At the hybrid DFT (HSE06) level, a (11-20)-oriented surface of Sr<sub>2</sub>PdGa<sub>3</sub> in No. 187 (thickness t = 4.3 Å) (remark: doubtful: it includes the strain energy of another functional's geometry) shows a surface energy of 0.80 J/m².

According to DFT (r2SCAN), a (1 1 0)-oriented surface of HfAuAg in No. 123 (thickness t = 5.0 Å) has a surface energy of 1.23 J/m².

According to MACE-MPA-0 (machine-learned potential), the (11-20) surface of Ir3Co in P-6m2 (8.1 Å film) has a surface energy of 2.64 J/m².

According to HSE12s+SOC, a (1 1 0)-oriented surface of Heusler HfNi<sub>2</sub>Al (thickness t = 8.5 Å) (remark: doubtful: it includes the strain energy of another functional's geometry) has a surface energy of 1.83 J/m².

At the DFT (PBEsol) level, a (1 1 0)-oriented surface of Zr<sub>4</sub>CrZn<sub>3</sub> in No. 123 (thickness t = 6.9 Å) shows a surface energy of 1.87 J/m².

According to r²SCAN+D3(BJ)-ATM, the (11-20) surface of In4N3As in P3m1 (9.2 Å film) (remark: doubtful: it includes the strain energy of another functional's geometry) has a surface energy of 0.83 J/m².

According to DFT (r2SCAN), a (1 0 0)-oriented surface of BaRhGe<sub>3</sub> in No. 107 (thickness t = 4.5 Å) has a surface energy of 0.82 J/m².

At the N12 level, a (10-10)-oriented surface of Hf<sub>3</sub>Co<sub>2</sub>Au<sub>3</sub> in No. 189 (thickness t = 6.0 Å) (remark: doubtful: it includes the strain energy of another functional's geometry) shows a surface energy of 2.41 J/m².